compound & space group & system & method & remark & result \\
\hline
precursor complex for gas-phase protolysis, CoCl2 + (CH3)2NNH2 → Co(CH3N(CH3)NH)Cl + HCl & - & 2S + 1 = 4 & PW6B95-D3(BJ)//ωB97X-D3(BJ) & not checked against measurements & enthalpy minus the summed enthalpies of the isolated reactants, all at 298 K -127.8 kJ mol⁻¹ \\
reaction AlH2(Cp)* → AlH(Cp)* + H* on Al/Cu-terminated θ-CuAl2(101) & - & - & r²SCAN+rVV10//rev-vdW-DF2 & the same calculation in rev-vdW-DF2 missed its lab check; an earlier saddle may be higher & activation barrier relative to the adsorbed reactant 0.02 eV; apparent activation energy relative to the gas-phase reactant -1.79 eV \\
monoclinic hafnium oxide & P2$_1$/c, No. 14 & complex of substitutional Sn on the Hf site and an interstitial Li atom, charge 0, spin 1/2, about C1 symmetry, nucleus: O with 2 Hf at 2.03 to 2.12 Å, 1 Sn at 2.18 Å and 1 Li at 2.21 Å, 2.18 Å from the atom with the most spin & PBEsol on HSE06 geometries & this charge is never the stable one & isotropic part of the ¹⁷O hyperfine tensor -78.1 MHz; electron–nuclear dipolar coupling constant T for ¹⁷O (A∥ = A$_{iso}$ + 2T) -10.7 MHz; e²qQ/h for ¹⁷O -2.42 MHz; Voronoi atomic spin population ρ 0.077 electrons \\
H-terminated Ge(110) (one H per top Ge) with 1.5 O per nm² adsorbed & - & reaction 1/2 O2(g) → O(surface), 1.36 nm² cell & RPBE//r²SCAN+rVV10 & r2SCAN+rVV10 missed its lab check on metals & mean energy change of the reaction on going from zero to this coverage -2.34 eV; coverage-averaged reaction energy, 0.7 nm⁻² → this coverage -2.41 eV \\
C dangling bond (backed by three Si, a C adatom over a second-layer C) with added F near the interface of nitrided SiO2 on the polar faces of 4H-SiC & - & 0.4 Å into the amorphous SiO2 from interface 1, the Si face, (0001), of 4H-SiC against nitrided SiO2 & HSE06 & one site in one model; a metastable level; a lower structure may be missing; this method missed its lab check & E(+2/+1) − E$_V$ in terms of the 4H-SiC valence band edge 1.09 eV \\
WC & P-6m2 & Zr migration by the vacancy mechanism, on W's site, paired with a vacancy of W, rich limits set by the pure elements or spontaneous vacancies, ignoring other compounds & r²SCAN & this method missed its lab check; may not be converged with the cell's size; diffusion in real samples may be far faster & Q with thermal equilibrium vacancies (W-rich limit) 9.70 eV; Q with thermal equilibrium vacancies (C-rich limit) 9.24 eV \\
vapor-phase conversion of Ti(CH$_3$)Cl$_3$ to Ti(CH$_3$CH(CH$_3$)O)Cl$_3$ by protonolysis with CH$_3$CH(CH$_3$)OH (byproduct CH$_4$) & - & - & transition-state theory with Eckart tunneling on PBE0-D3(BJ)//ωB97X-D3(BJ) & the same calculation in ωB97M-V missed its lab check on rates & base-10 logarithm of the limiting high-pressure rate constant k$_∞$ in cm³ molecule⁻¹ s⁻¹ at 100 °C -18.4; base-10 logarithm of the limiting high-pressure rate constant k$_∞$ in cm³ molecule⁻¹ s⁻¹ at 200 °C -17.9; base-10 logarithm of the limiting high-pressure rate constant k$_∞$ in cm³ molecule⁻¹ s⁻¹ at 300 °C -17.6; base-10 logarithm of the limiting high-pressure rate constant k$_∞$ in cm³ molecule⁻¹ s⁻¹ at 400 °C -17.3 \\
TiO(CH$_3$CH(CH$_3$)O)2* on N/Ti-terminated TiN(100) & - & - & optB88-vdW//rev-vdW-DF2 & the same calculation in rev-vdW-DF2 missed its lab check & formation energy referenced to solid Ti and gas-phase CH$_4$, H$_2$O and H$_2$ -2.23 eV \\
wurtzite zinc oxide & - & interstitial Ni atom, charge +2, 2 unpaired electrons, no free-carrier scattering, 1e20 defects/cm³, averaged over directions & PBEsol (partly with r²SCAN force constants) + T-matrix and Boltzmann transport & the same calculation in r2SCAN missed its lab check on dopants that give free carriers; the defect's scattering is probably a little low; leaves out scattering by the defect's spin or reorientation & lattice thermal conductivity at 300 K with defect scattering from force-constant changes only (defect mass neglected) 29.1 W/(m K) \\
Zn$_2$SnO$_4$ (P$_{4122}$) with F at 3.1×10²¹ cm⁻³ on 6.25% of O sites & - & periodic array of neutral dopants, site beside 3 Zn and 1 Sn, at the undoped r2SCAN lattice, site symmetry 1, no spin-orbit coupling & HSE06 on r²SCAN geometries & not checked against measurements; another form is close in energy, and other methods may prefer it & doped-to-undoped band velocity ratio at the Fermi surface, corrected for supercell band folding 1; spectral weight of the unfolded band at the Fermi surface 93 %; fraction of the band's weight on fluorine at the Fermi surface 3.4 %; projected weight of the undoped band on the atom to be replaced, at the Fermi surface 3.4 % \\
wurtzite aluminum nitride & - & complex of substitutional Sc on the Al site and an interstitial H atom, charge 0, spin 1/2, about Cs symmetry, nucleus: Sc with 1 H at 2.03 Å and 4 N at 2.05 to 2.11 Å, part of the defect, 2.03 Å from the atom with the most spin & PBEsol on HSE06 geometries & this charge is never the stable one & Voronoi atomic spin population ρ 0.032 electrons \\
zinc-blende InSb & F-43m & Li on In's site, with the pure elements as reservoirs & rev-vdW-DF2 with HSE06 band edges & an unsure finite-size correction; not checked against measurements & defect formation energy at mid-gap 0.48 eV; ground-state defect charge for E$_F$ − E$_V$ = E$_g$/2 -2 e \\
a-InGaZnO (In:Ga:Zn = 10:1:1) & - & O atom (bonded to 2 In, 1 Ga and 1 Zn; 3.07 Å from the defect) at an O vacancy holding one H (charge +1; as H on metal; the missing O was bonded to 2 Ga and 1 Zn; nearest metals Ga at 1.8 Å, Zn at 1.9 Å, Ga at 2.8 Å, Ga at 3.2 Å and In at 3.5 Å) & r²SCAN & such values missed their lab check; a learned potential made the glass & ¹⁷O quadrupole coupling constant (C_Q) 4.19 MHz; quadrupole asymmetry parameter η 0.78 \\
reaction SiH3Cl* → SiH2Cl* + H* on Si-terminated CoSi2(111) precovered with 2.7 Me-amd per nm² & - & 1.49 nm² cell, Me-amd: N,N'-dimethylacetamidinate & rev-vdW-DF2 & this method missed its lab check on clean surfaces' barriers; the layer has a lower arrangement that the search missed; the clean surface's cell may differ in width; DFT didn't follow the whole path; the clean surface's value is doubtful; it binds differently on the clean surface & E$_{TS}$(covered) − E$_{TS}$(clean), both relative to the gas phase -0.30 eV \\
the gas-phase dissociative ionization e⁻ + BMe(NMe2) → BMe + NMe2⁺ (rearranged) + 2 e⁻ & - & - & B2GP-PLYP-D3(BJ)//ωB97X-D3(BJ) & not checked against measurements & 0 K thermochemical limit for the reaction 9.95 eV \\
an O vacancy with added H near the interface of SiO2 on Si(001) (model 3) & - & 0.3 Å into the Si from interface 1 & HISS & one site in one model; the same calculation in HSE06 missed its lab check & thermodynamic charge-state transition energy (+1/-1) from the top of the silicon valence band 1.03 eV \\